Relaxed structures from a DFT study of these cases:
- an O vacancy with added S near the interface of amorphous SiO2 on amorphous InGaZnO4
- an O vacancy near the interface of amorphous SiO2 on amorphous InGaZnO4

They can include metastable forms and reference structures, such as a clean host or a free molecule. Learned potentials proposed many of the starting structures, and made any amorphous part.

A periodic cell (Ga20In20O149SSi35Zn20, charge +3, net moment 1 μB), relaxed in r2SCAN:
245
Lattice="11 0 0 0 11 0 0 0 26.3236" pbc="T T T"
O 6.904 4.536 0.012
Si 9.347 10.081 0.122
O 4.746 10.266 0.094
O 7.655 9.971 0.235
Zn 8.902 2.106 0.444
O 9.842 0.524 0.531
O 6.758 1.885 0.466
Zn 0.463 5.783 0.521
O 1.567 7.459 0.518
O 4.682 3.726 0.617
Ga 6.28 0.139 0.743
O 2.147 2.485 0.724
O 2.092 10.37 0.818
In 5.41 5.789 0.929
O 9.557 6.008 0.966
O 6.601 7.491 1.15
O 10.034 9.013 1.167
In 8.603 7.574 1.787
Ga 0.918 8.722 1.848
Zn 3.024 3.854 1.931
O 9.156 3.202 2.041
In 1.877 0.974 2.148
O 1.103 4.735 2.165
O 5.998 10.799 2.518
O 4.273 5.408 2.7
Zn 4.573 9.392 2.67
Ga 10.747 3.599 2.799
O 2.715 8.459 2.843
Zn 7.844 2.43 3.119
O -0.001 7.502 3.092
O 0.696 10.242 3.15
O 6.02 2.82 3.279
O 0.563 2.057 3.419
O 3.454 10.952 3.369
O 3.21 2.567 3.459
O 8.123 8.536 3.578
Zn 3.649 6.992 3.747
Ga 5.488 4.486 3.805
O 6.95 5.611 3.824
Zn 0.826 5.92 3.799
Zn 7.411 10.293 3.805
O 8.482 0.906 4.116
In 4.999 1.197 4.072
Ga 2.214 9.821 4.148
O 5.105 8.246 4.299
O 10.343 4.551 4.415
In 10.56 0.581 4.563
Zn 6.82 7.416 4.707
In 9.903 8.178 4.723
O 2.365 6.14 4.985
Ga 2.427 2.121 5.061
In 8.374 4.924 5.205
O 6.217 10.902 5.315
O 1.614 0.495 5.455
O 4.752 4.564 5.511
O 2.596 9.016 5.721
O 9.977 9.942 5.716
O 7.24 3.258 5.799
O 8.519 6.929 5.782
O 4.065 1.754 5.99
Zn 5.062 9.348 5.994
O 0.138 7.127 6.123
O 10.056 1.837 6.207
O 1.743 3.497 6.214
Zn 10.729 3.636 6.178
In 7.862 1.218 6.258
Ga 3.103 4.95 6.261
Ga 1.888 7.511 6.496
Ga 5.616 3.512 6.818
O 6.114 7.981 7.054
O 9.358 4.78 7.205
In 2.011 10.463 7.287
O 3.177 6.456 7.429
Ga 9.885 6.643 7.427
O 6.051 1.834 7.634
Zn 9.843 9.872 7.632
O 4.203 10.088 7.658
Ga 4.471 0.925 7.762
O 3.737 3.869 7.832
O 7.85 10.646 7.845
O 6.332 4.857 8.012
Zn 5.159 6.623 8.038
Ga 2.152 2.942 8.095
Ga 7.385 8.815 8.081
Zn 10.36 1.596 8.218
O 1.597 8.594 8.195
O 8.535 2.164 8.287
O 9.122 8.139 8.258
O 0.259 10.918 8.395
O 2.711 1.243 8.465
Ga 8.046 3.967 8.494
O 0.352 6.095 8.642
O 0.454 3.194 8.731
Ga 7.058 1.197 9.208
In 2.124 6.971 9.406
Ga 10.743 4.674 9.611
O 5.054 0.632 9.729
O 8.93 4.998 9.8
O 4.227 7.301 9.841
O 6.762 8.893 9.823
O 6.94 3.061 9.924
In 4.727 9.493 9.864
Zn 5.694 4.419 9.955
Zn 0.898 9.646 9.985
S 3.493 4.695 10.147
O 2.811 3.271 10.361
O 7.719 0.518 10.793
O 6.402 6.045 10.783
O 2.828 10.09 10.78
In 3.243 1.125 10.854
O 10.325 10.296 10.883
O 1.367 7.998 11.089
In 8.375 9.517 11.077
O 0.339 4.975 11.329
Ga 8.133 5.813 11.294
O 9.767 2.491 11.368
Ga 5.02 6.876 11.6
O 9.025 7.348 11.745
Ga 10.555 0.891 11.79
In 7.728 2.386 11.795
O 1.31 1.611 11.866
Zn 1.499 3.579 11.925
O 4.847 8.649 12.09
O 5.717 2.565 12.331
In 0.232 6.905 12.425
O 7.93 4.466 12.57
Zn 9.999 3.966 12.677
In 2.723 9.001 12.785
O 3.601 1.127 12.963
O 4.571 5.655 12.96
O 7.696 9.512 13.077
O 2.273 6.887 13.336
O 9.96 0.125 13.421
Si 5.087 1.559 13.501
O 2.439 4.14 13.46
O 5.955 0.187 13.598
Ga 5.813 9.273 13.634
O 10.27 5.6 13.719
Zn 8.629 7.911 13.691
O 10.556 8.467 13.702
Si 3.122 5.564 13.84
O 1.412 10.366 13.794
In 6.106 4.133 13.9
O 10.849 2.718 14.039
Zn 7.92 0.211 14.076
In 1.82 1.683 14.069
O 8.218 2.129 14.081
Si 10.868 9.977 14.166
O 6.536 7.652 14.308
O 4.075 9.264 14.523
O 5.093 2.525 14.759
Si 9.523 2.587 14.99
Si 9.782 5.531 15.261
O 3.499 5.629 15.412
O 8.629 6.714 15.388
O 9.153 4.074 15.544
O 6.428 5.243 15.505
Si 6.955 6.726 15.585
O 10.395 10.076 15.72
O 2.07 2.029 15.999
Si 4.058 9.719 16.111
O 9.818 1.594 16.22
O 0.032 5.828 16.19
O 5.431 10.574 16.238
O 7.928 10.86 16.37
O 2.757 10.569 16.496
Si 9.543 0.066 16.676
O 4.418 3.738 17.04
Si 3.611 5.113 16.964
O 6.603 7.429 16.979
O 4.196 8.492 17.125
Si 6.532 0.202 17.232
Si 2.462 1.03 17.19
O 6.311 1.79 17.387
O 2.107 4.957 17.557
Si 0.614 5.561 17.669
O 4.457 6.116 17.921
Si 5.244 7.513 17.876
O 3.792 1.442 18.028
Si 4.975 2.55 17.955
O 1.255 0.921 18.249
O 9.893 10.798 18.207
O 0.639 7.028 18.341
O 10.613 4.578 18.479
O 6.536 10.505 18.684
Si 10.902 0.737 19.092
O 10.064 2.106 19.282
O 5.768 8.075 19.307
O 5.39 3.122 19.416
O 2.665 8.125 19.649
Si 10.348 3.617 19.755
Si 1.222 7.401 19.786
Si 5.923 9.601 19.887
O 4.406 9.993 20.313
O 3.139 3.98 20.413
O 0.245 0.058 20.501
O 1.409 6.038 20.623
O 0.231 8.418 20.555
O 0.667 3.531 20.666
Si 4.721 3.872 20.67
O 9.122 4.173 20.684
O 5.236 5.402 20.863
Si 3.385 8.882 20.894
Si 1.808 4.557 21.097
O 6.784 9.765 21.236
Si 0.651 9.763 21.367
O 2.236 9.674 21.711
O 4.099 7.726 21.802
O 4.99 3.05 22.038
Si 5.029 6.434 22.09
Si 8.846 3.993 22.267
O 6.51 6.955 22.438
O 7.566 3.061 22.54
O 1.967 4.64 22.7
O 6.106 0.844 22.826
O 10.883 9.831 22.768
Si 6.793 10.38 22.757
O 8.931 8.055 22.866
Si 6.138 2.438 22.988
O 10.203 3.438 22.95
O 8.577 5.418 23.069
O 8.37 10.626 23.09
Si 7.883 6.899 23.238
O 4.395 5.581 23.352
Si 9.468 9.495 23.416
O 6.12 9.402 23.841
Si 2.956 5.029 23.897
O 5.814 2.842 24.541
Si 10.601 3.426 24.517
O 2.355 6.3 24.731
O 0.758 2.333 24.797
O 3.012 3.674 24.818
O 7.597 6.939 24.853
O 9.705 9.451 25.009
O 2.843 9.052 25.069
O 2.994 0.889 25.154
O 9.14 3.147 25.227
O 10.917 4.902 25.157
Si 2.26 2.348 25.417
In 8.719 5.241 25.582
In 6.175 8.444 25.608
Si 2.76 7.537 25.692
Si 3.152 10.433 25.893
Si 5.979 3.195 26.105
O 4.311 7.249 26.178

A periodic cell (Ga20In20O149SSi35Zn20, charge +4), relaxed in r2SCAN:
245
Lattice="11 0 0 0 11 0 0 0 26.3236" pbc="T T T"
Si 9.337 10.162 0.106
O 7.671 10.108 0.218
O 4.62 10.298 0.3
O 6.688 1.918 0.435
Zn 0.519 5.767 0.421
O 9.884 0.633 0.574
Zn 8.708 2.204 0.589
O 4.6 3.75 0.643
O 1.64 7.44 0.551
Ga 6.225 0.186 0.741
O 2.018 2.437 0.704
O 1.868 10.345 0.726
O 9.621 6.002 0.932
In 5.456 5.814 0.974
O 6.753 7.473 1.12
O 10.059 9.109 1.122
In 0.796 0.921 1.559
In 8.755 7.584 1.811
Ga 0.967 8.753 1.838
Zn 2.897 3.736 1.951
O 9.012 3.291 2.142
O 1.044 4.772 2.104
O 6.1 10.865 2.526
Zn 4.512 9.635 2.581
O 4.282 5.63 2.664
Ga 10.643 3.729 2.809
O 2.676 8.725 2.809
O 10.923 7.602 3.055
O 0.596 10.373 3.148
O 0.477 2.135 3.222
O 5.919 2.929 3.221
O 3.54 0.251 3.376
Zn 7.798 2.621 3.438
Zn 3.632 7.209 3.6
O 8.145 8.546 3.571
Zn 0.787 5.995 3.682
O 3.319 3.4 3.837
Zn 7.525 10.342 3.755
Ga 5.183 4.511 3.855
O 6.805 5.555 4.047
O 8.586 0.932 4.098
In 5.186 1.22 4.071
Ga 2.228 10.197 4.052
O 5.084 8.415 4.196
O 10.36 4.629 4.456
In 10.652 0.762 4.63
Zn 6.769 7.444 4.562
O 2.324 6.361 4.805
In 9.89 8.313 4.763
Ga 2.647 2.371 5.176
O 6.337 10.932 5.32
O 1.74 0.79 5.439
In 8.347 4.94 5.372
O 7.356 3.037 5.492
O 2.459 9.28 5.638
O 4.781 4.856 5.758
O 8.558 6.968 5.822
O 9.976 10.1 5.781
Zn 5.086 9.439 5.901
O 4.347 2.035 6.022
Ga 2.97 5.161 6.09
O 0.105 7.301 6.146
Zn 10.886 3.768 6.246
In 8.02 1.115 6.273
O 10.123 1.967 6.283
Ga 1.842 7.722 6.334
O 1.919 3.648 6.441
Ga 5.782 3.337 6.539
O 6.234 8.072 6.81
O 9.492 4.799 7.244
Zn 5.705 6.293 7.216
O 2.842 6.55 7.298
In 2.053 10.635 7.276
Ga 9.841 6.693 7.391
O 6.701 4.674 7.527
O 6.216 1.812 7.635
O 4.261 10.139 7.591
Zn 9.949 9.914 7.717
Ga 4.623 0.945 7.825
O 7.885 10.665 7.913
Ga 7.405 8.828 8.001
Zn 10.46 1.753 8.276
O 3.803 4.408 8.306
O 9.131 8.216 8.277
O 1.66 8.757 8.257
O 0.327 0.05 8.431
O 2.868 1.381 8.351
O 8.598 2.179 8.483
Ga 2.392 3.133 8.607
Ga 7.878 3.881 8.697
O 0.126 6.252 8.773
O 0.583 3.285 8.89
O 4.874 6.607 9.009
Ga 7.13 1.089 9.215
In 1.977 6.956 9.268
S 4.036 5.426 9.544
Ga 10.655 4.715 9.607
O 5.163 0.581 9.723
O 6.765 8.803 9.759
O 8.847 4.904 9.908
In 4.821 9.484 9.86
O 6.715 3.082 10.008
Zn 0.961 9.629 9.957
O 3.143 3.11 10.442
O 7.739 0.404 10.842
O 2.96 10.031 10.752
In 3.253 1.081 10.883
O 10.362 10.168 10.882
In 8.408 9.38 11.043
Zn 5.272 3.997 11.054
O 1.458 7.947 11.095
O 0.365 4.913 11.321
O 6.334 5.831 11.274
O 9.803 2.362 11.394
Ga 8.119 5.658 11.445
In 7.777 2.341 11.692
Zn 1.744 3.59 11.66
Ga 10.607 0.772 11.792
O 9.038 7.241 11.755
O 1.312 1.545 11.897
O 4.818 8.431 12.054
In 0.268 6.813 12.397
O 5.803 2.611 12.463
Ga 5.397 6.694 12.538
Zn 10.185 3.839 12.673
O 8.113 4.256 12.71
In 2.706 8.847 12.758
O 4.324 5.306 12.934
O 3.632 1.152 12.996
O 7.655 9.324 13.121
O 9.944 0.011 13.417
O 6.018 0.153 13.42
O 2.199 6.762 13.41
Si 5.115 1.511 13.519
O 2.187 3.998 13.505
Ga 5.763 9.3 13.524
O 10.293 5.53 13.739
Zn 8.745 7.83 13.667
O 10.603 8.379 13.72
O 1.437 10.259 13.734
Si 2.976 5.376 13.883
Zn 7.973 0.063 14.049
In 1.851 1.829 14.043
O 10.822 2.636 14.118
O 6.264 7.371 14.099
Si 10.916 9.901 14.167
O 8.214 1.987 14.276
In 6.759 3.577 14.446
O 4.116 9.242 14.476
O 5.23 2.268 14.902
Si 9.567 2.495 15.101
Si 9.722 5.47 15.235
O 8.484 6.613 15.242
O 3.373 5.506 15.438
O 9.041 4.006 15.537
O 6.286 5.138 15.545
Si 6.815 6.61 15.479
O 10.428 10.034 15.721
O 2.095 2.067 15.997
Si 4.071 9.724 16.065
O 5.48 10.528 16.2
O 9.872 1.543 16.345
O 10.886 5.772 16.253
O 2.772 10.598 16.378
O 7.964 10.814 16.401
Si 9.582 10.985 16.723
O 6.475 7.475 16.77
Si 3.542 5.052 16.992
Si 2.471 1.019 17.145
O 4.373 3.688 17.092
O 4.117 8.513 17.108
Si 6.549 0.171 17.23
O 6.322 1.766 17.399
O 2.039 4.936 17.602
Si 0.536 5.518 17.713
Si 5.186 7.514 17.799
O 4.427 6.104 17.863
O 3.804 1.359 18.016
Si 4.959 2.492 17.983
O 1.258 0.872 18.189
O 9.936 10.694 18.247
O 0.542 6.994 18.36
O 10.565 4.508 18.517
O 6.523 10.49 18.687
Si 10.946 0.679 19.091
O 5.794 8.042 19.206
O 10.084 2.029 19.294
O 5.354 3.056 19.447
O 2.614 8.032 19.649
Si 10.334 3.536 19.793
Si 1.143 7.368 19.8
Si 5.893 9.552 19.856
O 4.358 9.905 20.236
O 3.123 4.063 20.392
O 0.359 0.05 20.498
O 1.275 6.008 20.648
O 0.189 8.423 20.56
O 0.659 3.48 20.704
Si 4.691 3.848 20.681
O 9.081 4.065 20.692
O 5.31 5.337 20.889
Si 3.369 8.795 20.87
Si 1.771 4.553 21.11
O 6.698 9.709 21.243
Si 0.677 9.742 21.375
O 2.25 9.575 21.736
O 4.126 7.657 21.757
O 4.88 3.002 22.047
Si 5.067 6.387 22.095
Si 8.788 3.944 22.275
O 6.528 6.955 22.463
O 7.457 3.096 22.58
O 1.963 4.649 22.707
Si 6.756 10.37 22.746
O 6.06 0.828 22.813
O 10.889 9.867 22.759
O 8.955 8.072 22.879
Si 6.044 2.422 23.001
O 10.11 3.329 22.976
O 8.609 5.41 23.024
O 8.345 10.635 22.999
Si 7.928 6.885 23.22
O 4.409 5.55 23.355
Si 9.46 9.543 23.377
Si 2.962 5.018 23.901
O 6.129 9.436 23.902
O 5.687 2.814 24.547
Si 10.558 3.369 24.526
O 0.727 2.273 24.777
O 2.981 3.656 24.815
O 2.394 6.285 24.766
O 7.665 6.923 24.837
O 9.698 9.614 24.976
O 10.905 4.861 25.102
O 2.883 9.046 25.095
O 2.973 0.876 25.169
O 9.135 3.108 25.315
Si 2.232 2.336 25.398
In 8.708 5.216 25.602
In 6.267 8.398 25.612
Si 2.826 7.529 25.714
Si 3.084 10.434 25.937
Si 5.871 3.217 26.098
O 4.391 7.265 26.169
O 6.838 4.54 26.277

A periodic cell (Ga20In20O149SSi35Zn20, charge +4), relaxed in r2SCAN:
245
Lattice="11 0 0 0 11 0 0 0 26.3236" pbc="T T T"
Si 9.329 10.104 0.127
O 4.694 10.251 0.146
O 7.634 9.971 0.22
O 6.731 1.887 0.44
Zn 8.857 2.133 0.506
Zn 0.451 5.781 0.495
O 1.553 7.456 0.501
O 9.802 0.545 0.565
O 4.653 3.733 0.597
Ga 6.263 0.147 0.707
O 2.131 2.485 0.718
O 2.024 10.363 0.802
In 5.386 5.793 0.863
O 9.546 6.013 0.956
O 6.571 7.498 1.147
O 10.014 9.026 1.169
In 8.581 7.577 1.765
Ga 0.905 8.743 1.813
Zn 3.012 3.853 1.911
In 1.826 0.983 2.132
O 9.103 3.236 2.096
O 1.085 4.733 2.144
O 6.006 10.817 2.49
O 4.269 5.434 2.647
Zn 4.566 9.41 2.569
Ga 10.721 3.615 2.801
O 2.713 8.478 2.804
O 0.014 7.524 3.085
Zn 7.836 2.473 3.25
O 5.991 2.862 3.185
O 0.689 10.251 3.167
O 3.449 10.976 3.305
O 0.533 2.068 3.397
O 3.197 2.605 3.471
O 8.133 8.538 3.575
Ga 5.493 4.527 3.738
Zn 0.826 5.923 3.746
Zn 3.664 7.009 3.667
O 6.968 5.628 3.85
Zn 7.416 10.3 3.754
In 5.002 1.219 3.97
O 8.517 0.878 4.113
Ga 2.239 9.832 4.103
O 5.099 8.268 4.236
O 10.366 4.562 4.439
In 10.592 0.603 4.578
Zn 6.826 7.437 4.672
In 9.922 8.21 4.704
O 2.381 6.161 4.935
Ga 2.48 2.178 5.104
In 8.384 4.914 5.232
O 6.212 10.922 5.263
O 1.671 0.549 5.446
O 4.755 4.653 5.458
O 7.262 3.163 5.604
O 2.603 9.055 5.705
O 10.018 9.958 5.74
O 8.569 6.926 5.788
O 4.191 1.855 5.943
Zn 5.069 9.385 5.907
O 0.152 7.168 6.133
In 7.892 1.179 6.22
O 10.056 1.857 6.234
Zn 10.791 3.651 6.196
Ga 3.083 4.916 6.219
O 1.797 3.522 6.278
Ga 1.916 7.497 6.351
Ga 5.61 3.407 6.614
O 6.177 8.014 6.916
O 9.377 4.766 7.235
In 2.004 10.512 7.263
O 3.091 6.421 7.404
Ga 9.854 6.652 7.376
O 6.125 1.804 7.57
Zn 5.321 6.431 7.571
O 4.252 10.074 7.625
Ga 4.525 0.914 7.694
O 6.427 4.824 7.709
Zn 9.884 9.885 7.652
O 3.91 3.885 7.838
O 7.862 10.662 7.848
Ga 7.401 8.82 8.03
Zn 10.393 1.672 8.224
O 1.612 8.677 8.222
O 9.126 8.155 8.252
O 2.769 1.236 8.38
O 8.551 2.216 8.394
Ga 2.334 3.034 8.407
O 0.268 10.97 8.419
Ga 7.932 3.986 8.502
O 0.282 6.122 8.678
O 0.531 3.223 8.805
Ga 7.088 1.148 9.153
In 2.066 6.994 9.269
O 4.511 7.121 9.455
Zn 4.953 3.799 9.589
Ga 10.689 4.67 9.607
O 5.115 0.648 9.675
O 6.709 3.148 9.848
O 8.853 4.993 9.826
O 6.774 8.881 9.788
In 4.797 9.535 9.8
Zn 0.9 9.641 9.957
O 3.126 3.203 10.247
S 4.779 5.982 10.55
O 7.708 0.524 10.799
In 3.221 1.134 10.792
O 2.941 10.052 10.757
O 10.341 10.264 10.902
O 1.5 7.929 11.065
In 8.36 9.518 11.105
O 6.22 6.305 11.246
O 0.399 4.944 11.313
Ga 8.128 5.786 11.329
O 9.708 2.491 11.368
In 7.657 2.495 11.629
Zn 1.845 3.671 11.626
O 8.939 7.364 11.732
Ga 10.561 0.911 11.754
O 1.292 1.669 11.822
O 4.858 8.535 12.225
O 5.773 2.618 12.455
In 0.413 6.827 12.46
Zn 10.127 3.931 12.65
O 7.96 4.47 12.593
In 2.769 9.017 12.763
O 3.601 1.113 12.908
Ga 5.311 6.86 12.892
O 7.686 9.444 13.198
O 2.411 6.749 13.343
O 9.941 0.127 13.39
O 4.635 5.286 13.39
O 6.012 0.236 13.514
Si 5.053 1.553 13.487
O 2.324 4.028 13.469
O 10.654 8.462 13.633
O 10.293 5.618 13.716
Zn 8.774 7.904 13.669
Ga 5.805 9.421 13.678
O 1.435 10.375 13.721
In 1.835 1.857 14.002
Si 3.083 5.372 13.995
Zn 7.974 0.256 14.057
O 10.797 2.72 14.06
Si 10.904 9.994 14.118
O 8.142 2.205 14.234
In 6.433 3.764 14.267
O 6.373 7.489 14.285
O 4.097 9.278 14.552
O 5.014 2.365 14.851
Si 9.525 2.62 15.06
Si 9.813 5.559 15.262
O 8.613 6.741 15.325
O 9.153 4.122 15.582
O 3.249 5.561 15.576
Si 6.96 6.66 15.628
O 6.487 5.169 15.654
O 10.394 10.079 15.666
O 2.059 2.043 15.965
Si 4.058 9.742 16.144
O 0.041 5.846 16.218
O 5.465 10.558 16.222
O 9.842 1.599 16.255
O 7.946 10.874 16.374
O 2.747 10.584 16.481
Si 9.568 0.055 16.671
O 6.567 7.472 16.935
O 4.378 3.74 17.107
Si 3.522 5.088 17.11
Si 6.547 0.21 17.236
Si 2.447 1.051 17.162
O 4.175 8.512 17.151
O 6.304 1.8 17.383
Si 0.549 5.57 17.738
O 2.04 4.941 17.755
Si 5.224 7.526 17.89
O 3.786 1.416 18.012
Si 4.958 2.53 17.988
O 4.439 6.13 17.952
O 1.24 0.964 18.22
O 9.929 10.768 18.193
O 0.555 7.049 18.378
O 10.504 4.587 18.481
O 6.528 10.514 18.685
Si 10.907 0.742 19.086
O 10.035 2.091 19.274
O 5.793 8.077 19.298
O 5.374 3.086 19.449
O 2.624 8.123 19.654
Si 10.298 3.604 19.76
Si 1.173 7.416 19.815
Si 5.916 9.605 19.891
O 4.388 9.975 20.29
O 3.123 4.013 20.394
O 0.277 0.075 20.489
O 0.643 3.537 20.634
O 1.359 6.046 20.637
O 0.199 8.44 20.588
Si 4.698 3.869 20.685
O 9.08 4.15 20.698
O 5.248 5.388 20.87
Si 3.367 8.874 20.893
Si 1.78 4.561 21.085
O 6.769 9.766 21.24
Si 0.647 9.786 21.383
O 2.231 9.67 21.725
O 4.094 7.715 21.781
O 4.93 3.043 22.052
Si 5.025 6.427 22.091
Si 8.811 3.986 22.283
O 6.5 6.96 22.451
O 7.513 3.082 22.555
O 1.946 4.622 22.686
O 6.075 0.846 22.804
O 10.863 9.881 22.771
Si 6.768 10.387 22.761
O 8.924 8.07 22.879
Si 6.092 2.437 22.989
O 10.162 3.41 22.961
O 8.572 5.424 23.075
O 8.341 10.635 23.103
Si 7.88 6.907 23.243
O 4.373 5.576 23.345
Si 9.455 9.518 23.423
O 6.077 9.423 23.845
Si 2.931 5.022 23.883
O 5.756 2.827 24.537
Si 10.575 3.403 24.526
O 2.328 6.299 24.707
O 0.738 2.313 24.795
O 2.983 3.673 24.811
O 7.593 6.948 24.859
O 9.706 9.486 25.014
O 10.901 4.886 25.147
O 2.813 9.056 25.055
O 2.979 0.884 25.159
O 9.125 3.133 25.258
Si 2.24 2.343 25.409
In 8.708 5.233 25.575
In 6.165 8.444 25.595
Si 2.736 7.537 25.665
Si 3.111 10.427 25.895
Si 5.948 3.192 26.09
O 4.293 7.258 26.139
O 6.878 4.536 26.3

A periodic cell (Ga20In20O149SSi35Zn20, charge +4), relaxed in r2SCAN:
245
Lattice="11 0 0 0 11 0 0 0 26.3236" pbc="T T T"
O 4.76 10.275 0.074
Si 9.453 10.213 0.196
O 6.738 1.895 0.446
O 7.794 10.138 0.378
O 1.615 7.435 0.504
Zn 8.79 2.16 0.597
O 4.639 3.693 0.644
Zn 0.373 5.829 0.574
O 10.05 0.65 0.701
O 2.004 10.332 0.7
Ga 6.272 0.166 0.789
O 2.085 2.454 0.759
In 5.388 5.803 0.882
O 9.434 6.107 0.939
O 6.377 7.746 1.219
O 10.115 9.072 1.151
In 8.512 7.749 1.635
In 1.011 0.865 1.658
Ga 1.054 8.709 1.832
Zn 2.92 3.827 1.977
O 0.958 4.667 2.112
O 9.064 3.046 2.272
Zn 5.065 8.939 2.4
O 5.997 10.692 2.543
O 4.301 5.495 2.615
O 3.01 8.72 2.676
Ga 10.698 3.519 2.881
O 0.166 7.495 3.011
O 0.769 10.229 3.09
O 5.909 2.708 3.257
O 0.643 1.995 3.441
O 3.231 0.639 3.477
Zn 7.793 2.36 3.517
O 8.21 8.462 3.546
Zn 3.666 7.11 3.606
Ga 5.347 4.397 3.748
O 6.904 5.433 3.82
Zn 0.745 5.835 3.758
Zn 7.446 10.168 3.868
O 3.127 3.52 3.951
Ga 2.425 10.017 3.998
In 5.141 1.008 4.135
O 8.579 0.7 4.228
O 5.242 8.132 4.231
O 10.338 4.432 4.471
In 10.658 0.441 4.704
Ga 2.436 1.975 4.707
O 2.394 6.183 4.695
Zn 6.903 7.279 4.687
In 10.005 8.024 4.665
In 8.341 4.798 5.191
O 6.223 10.718 5.354
O 1.685 0.475 5.518
O 2.753 8.966 5.505
O 7.324 2.927 5.599
O 4.885 4.631 5.607
Ga 2.99 4.694 5.631
O 8.578 6.803 5.676
O 10.511 9.656 5.743
O 4.234 1.891 6.007
O 0.218 6.81 5.978
Zn 5.006 9.175 5.981
O 1.707 3.364 6.184
Zn 10.678 3.45 6.21
Ga 1.999 7.356 6.279
In 7.943 0.96 6.418
O 10.105 1.628 6.367
Ga 5.689 3.167 6.581
O 6.138 7.773 6.914
O 3.191 6.079 7.126
Zn 5.182 6.134 7.131
O 9.297 4.587 7.156
In 1.981 10.256 7.219
Ga 10.008 6.402 7.369
O 8.12 10.215 7.538
Zn 9.977 9.501 7.606
O 6.088 1.602 7.676
O 4.199 9.982 7.659
Ga 4.415 0.824 7.776
O 6.363 4.544 7.805
Ga 1.909 2.7 7.915
O 1.675 8.312 7.882
Ga 7.424 8.542 8.012
O 9.151 7.804 8.226
O 3.521 3.638 8.264
O 2.635 1.097 8.359
Zn 10.275 1.293 8.44
O 8.467 1.972 8.409
Ga 8.064 3.818 8.521
O 0.407 5.778 8.538
O 0.292 10.645 8.46
O 0.373 2.943 8.864
In 2.081 6.842 9.284
Ga 6.793 1.324 9.431
S 3.51 4.383 9.65
Ga 10.728 4.511 9.674
O 6.756 8.943 9.703
O 4.924 0.597 9.76
Zn 5.729 4.618 9.803
O 8.915 4.939 9.785
In 4.66 9.389 9.847
O 6.87 3.135 9.988
O 4.007 7.329 10.002
Zn 0.798 9.668 10.149
O 3.077 3.275 10.668
O 6.369 6.136 10.752
O 1.107 7.898 10.807
O 7.558 0.568 10.897
In 3.184 1.089 10.943
O 2.744 10.05 10.894
O 10.206 10.465 10.891
In 8.287 9.582 11.065
O 0.358 4.96 11.338
Ga 8.104 5.84 11.263
O 9.729 2.557 11.39
Ga 4.936 6.908 11.595
O 8.98 7.383 11.722
Ga 10.535 0.989 11.884
O 1.303 1.678 11.925
In 7.714 2.467 11.891
Zn 1.611 3.67 11.981
O 4.89 8.705 12.122
O 5.698 2.576 12.393
In 0.207 6.963 12.367
O 7.901 4.539 12.585
Zn 10.024 4.034 12.697
In 2.806 9.118 12.914
O 3.593 1.093 13.043
O 4.524 5.689 12.956
O 7.715 9.559 13.093
O 2.28 7.021 13.278
O 9.966 0.182 13.49
Si 5.076 1.574 13.567
O 2.367 4.281 13.58
O 5.969 0.221 13.682
O 10.289 5.672 13.72
Zn 8.626 7.928 13.667
O 10.556 8.519 13.675
Ga 5.852 9.308 13.66
In 6.016 4.194 13.911
Si 3.095 5.69 13.869
O 1.405 10.416 13.868
O 10.844 2.755 14.037
Zn 7.93 0.251 14.123
In 1.8 1.711 14.126
O 8.22 2.178 14.118
Si 10.858 10.006 14.208
O 6.544 7.681 14.312
O 4.117 9.314 14.601
O 5.041 2.569 14.803
Si 9.534 2.638 15.012
Si 9.799 5.595 15.264
O 3.499 5.802 15.437
O 8.634 6.761 15.391
O 6.436 5.278 15.511
O 9.193 4.13 15.561
Si 6.962 6.762 15.591
O 10.373 10.081 15.76
O 2.052 2.113 16.04
O 9.853 1.634 16.229
O 0.034 5.915 16.207
Si 4.077 9.807 16.179
O 5.434 10.676 16.297
O 7.935 10.938 16.406
O 2.768 10.659 16.542
Si 9.555 0.114 16.704
O 4.419 3.842 17.025
Si 3.607 5.218 16.973
O 6.603 7.475 16.98
Si 2.467 1.125 17.231
O 4.213 8.591 17.204
Si 6.547 0.302 17.268
O 6.329 1.892 17.407
O 2.106 5.03 17.561
Si 0.614 5.635 17.682
Si 4.985 2.661 17.946
Si 5.265 7.579 17.902
O 4.453 6.197 17.957
O 3.802 1.555 18.052
O 9.912 10.874 18.238
O 1.266 1.026 18.301
O 0.659 7.092 18.374
O 10.61 4.661 18.506
O 6.558 10.601 18.72
Si 10.901 0.833 19.122
O 10.036 2.191 19.315
O 5.82 8.135 19.326
O 5.407 3.25 19.403
O 2.693 8.15 19.704
Si 10.342 3.7 19.78
Si 1.229 7.464 19.821
Si 5.954 9.663 19.894
O 4.438 10.041 20.338
O 3.151 4.13 20.37
O 0.244 0.16 20.537
O 0.246 8.515 20.555
O 0.674 3.584 20.673
Si 4.726 3.985 20.652
O 9.147 4.287 20.748
O 1.362 6.116 20.7
O 5.278 5.498 20.898
Si 3.408 8.944 20.924
Si 1.807 4.622 21.091
O 6.826 9.813 21.243
Si 0.675 9.853 21.368
O 2.258 9.76 21.718
O 4.119 7.807 21.868
O 4.956 3.142 22.023
Si 5.041 6.506 22.132
Si 8.841 4.097 22.319
O 6.511 7.038 22.54
O 7.523 3.223 22.588
O 6.131 0.948 22.746
O 1.991 4.603 22.694
Si 6.834 10.495 22.723
O 10.92 9.896 22.779
Si 6.105 2.533 22.968
O 10.157 3.481 23.029
O 8.936 8.167 23.039
O 8.406 10.754 23.061
O 8.592 5.52 23.188
Si 7.878 7.008 23.347
O 4.395 5.625 23.376
Si 9.503 9.647 23.446
Si 2.947 5.058 23.882
O 6.162 9.564 23.852
O 5.754 2.862 24.538
Si 10.583 3.423 24.585
O 2.288 6.348 24.64
O 0.761 2.34 24.828
O 2.991 3.74 24.87
O 7.537 7.032 24.965
O 2.901 9.064 25.029
O 9.794 9.769 25.03
O 3.017 0.933 25.174
O 10.876 4.905 25.219
O 9.149 3.105 25.34
Si 2.271 2.391 25.44
In 6 8.491 25.51
In 8.685 5.236 25.56
Si 2.742 7.539 25.619
Si 3.156 10.454 25.868
Si 5.921 3.194 26.104
O 4.303 7.202 26.057
O 6.851 4.557 26.315
